Calculated properties

1. Nb3As2P in Imm2, neutral P-on-As antisite defect (site 2 of 3), periodic cell with 36 atoms: BEEF-vdW density of states within about 0.4 eV of the Fermi energy 0.289 states/eV per atom